Calculated properties

Crystal; Case; Method; Remark; Bader charge on C at the site of attack [e]; Atoms-in-molecules charge of the double bond's other C [e]; net Bader charge on the reacting molecule's N [e]; q_Bader(transferred H) [e]
hydrogen-containing amorphous carbon (36 at.% H, cell formula C96H54); reaction C=C + NH3 → C(NH2)-CH of one molecule with one C=C bond, at one 1.35 Å bond picked for a low transition state and for a low product, with the attacked C bonded to 1 H and 2 C, and the double bond's other C to 1 H and 2 C at angles of 118° and 126° to the bond, in the product; r2SCAN+rVV10; the glass is a bond-switching model; 0.41; 0.01; -1.15; -0.02